DFT results

| formula | symmetry | case | method | cell volume per atom [Å3/atom] |
|---|---|---|---|---|
| LaCoIrGe2 | I-4m2, No. 119 | - | PBEsol | 18 |
| Li2AlGaI8 | C2 | -0.75% uniaxial strain along [001] | r²SCAN | 41 |
| Al3InP2As2 | Pmm2, No. 25 | - | r²SCAN | 23 |
| Ba3Au2Zn2As4 | P-3m1, No. 164 | -1.5% uniaxial strain parallel to [1-100] | HSE06 | 26 |